At the RPA@r2SCAN level, LiZn2ScO4 in I-42m shows a formation energy of -2.38 eV atom⁻¹.

According to TASK, PtCuGa in No. 194 has a near-Fermi-level density of states (DOS, window half-width ≈ 0.2 eV) of 0.259 states/eV per atom.